DFT results

When the (0001) surface of KBa2PCl2 (P63/mmc) is calculated with DFT-r2SCAN, the semilocal ionisation energy is 1.10 eV and the semilocal electron affinity is -0.56 eV.